Crystal, Symmetry, Case, Functional, Remark, Result
gallium nitride, -, "N self-interstitial neighboring a substitutional Fe impurity at the Ga site, charge +1, spin 5/2, about C1 symmetry, nucleus: Fe with 5 N at 1.90 to 2.03 Å, part of the defect and with the most spin", DD-PBE0 on HSE06 geometries, "transition-metal guests' couplings missed their lab check; a state with opposed spins is lower; not HSE06's ground state; the orbital term is left out, and may be large", isotropic component of the ⁵⁷Fe A tensor -10.8 MHz; ⁵⁷Fe dipolar hyperfine parameter A_dip (A∥ = A_iso + 2A_dip) 2.33 MHz
gaseous AsCl2(hmds), -, name: (bis(trimethylsilyl)amino)dichloroarsine, ωB97X-D3(BJ), -, zero point energy (ZPE) 6.394 eV
sapphire (alumina), -, "substitutional Mg impurity at the Al site neighboring a substitutional Cl impurity at the O site, charge +1, spin 1/2, about C1 symmetry, nucleus: Al with 5 O at 1.77 to 2.02 Å and 1 Cl at 2.26 Å, 2.02 Å from the atom with the most spin", r²SCAN on HSE06 geometries, this charge is never the stable one, local spin population from Voronoi analysis -0.005 electrons
As dangling bond (back-bonded to two Ga and one In) with added Cl near the Al2O3/In0.5Ga0.5As(110) interface, -, "1.0 Å deep in In0.5Ga0.5As from interface 2, the bottom (110) face of In0.5Ga0.5As in contact with Al2O3", HISS, "one site in one model; the site was built around H, so may be tight; a lower structure may be missing; the passivant also bonds to other atoms; a nearby site is lower; a lower state of another sort isn't counted; not checked against measurements", "passivation reaction energy relative to Cl2 molecules, with the Fermi level at In0.5Ga0.5As midgap (negative if exothermic) 0.22 eV; passivation energy E_pass (HCl in, 1/2 H2 out, negative = exothermic) at midgap Fermi level of In0.5Ga0.5As 1.24 eV"
ordered Hf0.5Zr0.5O2, #7, "O vacancy neighboring a substitutional Ga impurity at the Hf site, polar orthorhombic phase, Hf and Zr in alternate (001) planes, charge -2, spin 1/2, on the O site with 2 Hf and 1 Zr at a mean 2.11 Å, about C1 symmetry, nucleus: Zr with 7 O at 2.04 to 2.25 Å, 3.52 Å from the atom with the most spin", DD-PBE0 on HSE06 geometries, "hardly checked against measurements for such a metal; much of the isotropic part may be the PAW potential's error; the isotropic part is numerically unsure by about 3 MHz; the orbital term is left out, and may be large; the isotropic part lacks core polarization", ⁹¹Zr isotropic hyperfine coupling constant -8.65 MHz
indium phosphide, -, "substitutional Si impurity at the In site neighboring a substitutional O impurity at the P site, charge +1, spin 1/2, about Cs symmetry, nucleus: In with 4 P at 2.55 to 2.59 Å, 4.19 Å from the atom with the most spin, mean of 2 alike", PBEsol on HSE06 geometries, this charge is never the stable one; the isotropic part lacks core polarization, Fermi contact hyperfine parameter a of ¹¹⁵In 67.4 MHz; b(¹¹⁵In) (A∥ = a + 2b) 2.63 MHz
amorphous Ga-Zn oxide (Ga:Zn = 5:1), -, "O atom (neighbours Ga at 1.87 Å (which has 5 O), Ga at 1.93 Å (5 O), Ga at 1.95 Å (5 O)), defect-free, quenched sample 3, 1 eV broadening, energy scale calibrated to ZnO's measured peak", r²SCAN with half a core hole, such values missed their lab check; a learned potential made the glass, O K-edge XAS peak position (5th of 5 peaks) 545.3 eV
amorphous gallium zinc oxide with an atomic Ga:Zn ratio of 1:2, -, "Zn atom (bonded to 4 O; 3.75 Å from the defect) at an O vacancy (charge 0; the missing O was bonded to 2 Ga and 1 Zn; nearest metals Zn at 1.5 Å, Ga at 1.9 Å, Ga at 2.4 Å, Zn at 3.2 Å and Zn at 3.4 Å)", r2SCAN, such values missed their lab check; a learned potential made the glass, C_Q(⁶⁷Zn) 31.9 MHz; η (EFG) 0.53
amorphous phase of InGaZnO4 (270 K/ps quench), -, "O atom (bonded to 3 In; 3.22 Å from the defect) at an O vacancy with one H 4.6 Å away (charge +1; as H on metal; the missing O was bonded to 1 In and 3 Zn; the metals nearest to the vacant site are Zn at 1.9 Å, Zn at 2.3 Å, In at 2.6 Å, Zn at 2.9 Å and Ga at 3.2 Å)", HSE06 on r²SCAN geometries, such values missed their lab check; a learned potential made the glass; includes a lasting rearrangement of the glass, ¹⁷O C_Q 5.79 MHz
3C-SiC, F-43m, "interstitial N, 3C polytype, charge -1, C1 symmetry, local vibrational mode: the 2nd highest of 2, mostly of atoms other than the defect's N", r2SCAN, may lie within the host's longitudinal optical band, mode frequency (harmonic) 988 cm^-1; harmonic vibrational frequency with the defect's ¹⁴N replaced by ¹⁵N 986 cm^-1
α-cristobalite SiO2(101) at a hydroxyl coverage of 4.9 nm⁻² (one OH per silanol Si), -, "reaction Ta-O-H* + ZnEt2 → Ta-O-ZnEt* + C2H6 (next cycle's ligand exchange; following O-H* + TaCl5 → O-TaCl4* + HCl and then O-TaCl4* + H2O → O-TaCl3(OH)* + HCl and then O-TaCl3(OH)* + H2O → O-TaCl2(OH)2* + HCl and then O-TaCl2(OH)2* + H2O → O-TaCl(OH)3* + HCl and then O-TaCl(OH)3* + H2O → O-Ta(OH)4* + HCl; the grafted Ta is bonded to one O and one OH of the surface), cell area 1.63 nm²", HSE06-D3(BJ)//r²SCAN+rVV10 with a ωB97M-V cluster correction, not checked against measurements, binding energy of the reactant to the surface (negative if bound) -0.76 eV; reaction energy from separated reactants to separated products -1.73 eV; pre-desorption reaction energy E_rxn (vs. separated reactants) -1.86 eV; desorption energy of the gas-phase product 0.14 eV
"B2H6 adsorbed on aminated monoclinic HfO2(001), with 3.8 bridging NH2 and 3.8 bridging OH per nm²", -, "non-dissociative adsorption, θ = 0.95 nm⁻²", ωB97M-V//r²SCAN+rVV10, "not checked against measurements; the surface is metastable, as it has a lower form", Ead (negative values indicate attraction to the surface) -0.45 eV
the reaction NH3* + I* → NH2* + HI* on Co/Si-terminated CoSi2(110), -, -, rev-vdW-DF2, this method missed its lab check, energy barrier measured from the isolated adsorbed reactants 1.43 eV
reaction CO* → C* + O* on Mo(110) precovered with 2.3 acac per nm², -, "1.75 nm² cell, acac: acetylacetonate", optB88-vdW//rev-vdW-DF2, the same calculation in rev-vdW-DF2 missed its lab check on clean surfaces' barriers; the layer has a lower arrangement that the search missed; the clean surface's cell may differ in width, difference in gas-referenced transition-state energy between the covered and clean surfaces (covered − clean) -0.06 eV
Fe adatom on Cu(110), -, -, RPBE, "the same calculation in r2SCAN+rVV10 missed its lab check on barriers; the adatom is metastable, as it's lower once it enters or rearranges the surface", second-lowest directional hopping barrier for surface diffusion 1.323 eV; surface exchange barrier 0.324 eV
TiBr4* → TiBr3* + Br* step on Al-terminated Al3Ti(110) at a CH3 precoverage of 7.1 nm⁻², -, supercell area of 1.4 nm², rev-vdW-DF2, this method missed its lab check on clean surfaces' barriers; an adsorbed state may be short-lived; the layer has a lower arrangement that the search missed; the search may have missed a lower arrangement of the layer; the layer is metastable; getting through the layer probably has a higher barrier, activation energy (Ea) relative to the adsorbed reactant state 1.15 eV
Mg3CdTe4, P-43m, "Sc on Cd's site, an ordered alloy", r²SCAN+rVV10 with HSE06 band edges + a polaron self-interaction correction, such peaks were too low in GaN; this method missed its lab check on levels, luminescence band maximum for radiative capture of a hole by the defect with charge 0 1.68 eV
"Ni(CH2CHCH2)2/H2O2 process for Ni, Ni(CH2CHCH2)2(g) + 12 H2O2(g) → Ni(s) + 6 CO2(g) + 5 H2(g) + 12 H2O(g)", -, -, r²SCAN+rVV10//rev-vdW-DF2, "this method missed its lab check, putting depositions too far uphill", "E_elec(products) − E_elec(reactants) -37.68 eV; Gibbs reaction energy at 200 °C, all gases at 1 bar each -44.65 eV; Gibbs reaction energy at 300 °C, all gases at 1 bar each -45.88 eV; Gibbs reaction energy at 400 °C, all gases at 1 bar each -47.10 eV"
"cubic rocksalt (B1) AlN with beryllium and hafnium substituting 8.33% and 8.33% of the cations, respectively", -, "fully relaxed Al40Be4Hf4N48 supercell, one special quasi-random structure", r²SCAN+rVV10, this method missed its lab check, "energy difference from the wurtzite phase, E − E_wurtzite 264.1 meV per formula unit"
beta-silicon nitride, #176, "substitutional H impurity at the N site, 2c (threefold axis) N site, charge -2, H relaxed off-site into an interstitial–vacancy pair", PBEsol, -, interatomic distance between H and the closest of the silicon atoms neighboring it or its unrelaxed position 1.60 angstrom; interatomic distance from H to its 2nd nearest Si among the neighbours of H and of its original site 1.69 angstrom; interatomic distance between H and the closest of the nitrogen atoms neighboring it or its unrelaxed position 2.17 angstrom; interatomic distance from H to its 2nd nearest N among the neighbours of H and of its original site 2.18 angstrom; d(H–N) for the 3rd closest N neighboring H or its starting site 2.33 angstrom; d(H–Si) for the 3rd closest Si neighboring H or its starting site 2.49 angstrom
Ta2N, P-31m, "P trapped at a vacancy of N, the lowest of the inequivalent N sites, P next to 6 Ta", r2SCAN, "rough, from a coarse k-mesh", V_rel 12.0 Å³
Cu substituting for Al at the Σ5 (310)[001] symmetric tilt grain boundary in θ-CuAl2, -, solute coverage 1.1 atoms/nm², r2SCAN, not checked against measurements; may include another fault beside the boundary, "segregation energy relative to the equivalent site in bulk CuAl2 (negative if bound), most stable site -0.58 eV"
hexagonal zirconium, #194, "Re diffusing by the vacancy mechanism, substituting for Zr, as a complex with a vacant Zr site", r2SCAN, -, m_Re at the TS 0 μB; defect relaxation volume in the saddle-point configuration -23.3 Å³; nearest rhenium-zirconium distance at the transition state 2.52 angstrom
aqueous cleavage of the Si-As bond of SiH2(OH)-AsH2 (a cluster model of arsenic-doped silicon) by water (helped by NH3), -, "3 added explicit waters, c(etchant) = 1 mol/L, along the associative path", PBE0-D3(BJ)/SMD//B3LYP-D4, this method missed its lab check, Gibbs free energy change from the separated reactants to the product complex at 25 °C -39.4 kJ/mol
initially adsorbate-free Al(111) slab with H added at an areal density of 4.8 nm⁻², -, "recoil ejection of AlH from the surface, 1.689 eV recoil along the outward surface normal applied to AlH as a unit, 3 Al-Al and 2 Al-H surface bonds, Al 1.49 Å beneath the topmost atom, 0.83 nm² supercell, T = 0 K, single MD trajectory", r²SCAN molecular dynamics, -, outgoing polar angle θ_out of AlH3 at the point of escape 9 deg; translational kinetic energy of AlH3 parallel to the surface at the moment of escape 0.00 eV; rotation-vibration kinetic energy of the AlH3 fragment as it breaks free of the surface 0.04 eV; instantaneous kinetic energy of the substrate atoms as the AlH3 breaks clear 0.15 eV; maximum substrate atom displacement at the moment of AlH3 escape 0.23 angstrom
Si on Sn's site in free-standing monolayer SnSe (puckered), -, -, r²SCAN+rVV10, "a lower bound, as the guest's own compounds aren't counted; not checked against measurements", "neutral defect formation energy (Sn-rich, Si from diamond-structure Si) 1.06 eV; neutral defect formation energy (Se-rich, Si from diamond-structure Si) 0.41 eV"
cubic titanium nitride, #225, "suspended (100)-oriented film, 5.08 nm in thickness,, 24-layer slab", PBEsol on rescaled r²SCAN geometries, -, Fermi-level DOS per atom 0.397 states/(eV atom)
elementary step cyclo[CH2CH2CH2CH2CH2CH]* → cyclo[CH2CH2CH2CH2CHCH]* + H* on the Al/Ru-terminated RuAl(110) surface, -, -, r²SCAN+rVV10//rev-vdW-DF2, the same calculation in rev-vdW-DF2 missed its lab check; the slab's lower magnetic state isn't used, activation energy (Ea) relative to the adsorbed reactant state 0.08 eV
amorphous indium gallium oxide with an atomic In:Ga ratio of 1:1, -, "O atom (bonded to 2 In and 1 Ga at 1.90 to 2.05 Å), quenched, defect-free, sample ID 7", r²SCAN with semicore states, such values missed their lab check; a learned potential made the glass, ¹⁷O C_Q 2.02 MHz
O dangling bond (backed by one Si) with added H near the interface of amorphous SiO2 on monolayer MoS2, -, "within non-crystalline SiO2, 0.8 Å from interface no. 2", HSE06+D3(BJ), one site in one model, "spin-only total magnetic moment of the supercell, charge state 0 0.00 μB"
pyridine adsorbed on bare rutile GeO2(110), -, "non-dissociative adsorption, θ = 0.93 nm⁻²", r²SCAN+rVV10, -, d_min(N_ads-Ge_surf) 2.08 angstrom; largest change in C–N bond distance upon adsorption 0.011 angstrom
elementary step SiH3CH3* → CH3* + SiH3* over Ni/Si-terminated NiSi(111) at an iPr-dad precoverage of 0.6 per nm², -, "1.54 nm² cell, iPr-dad: 1,4-diisopropyl-1,4-diazabutadiene", RPBE//rev-vdW-DF2, "a lower path, on which other bonds change too, may exist", reverse barrier referenced to the products adsorbed separately 3.04 eV; TS energy vs. gas-phase reactant 2.11 eV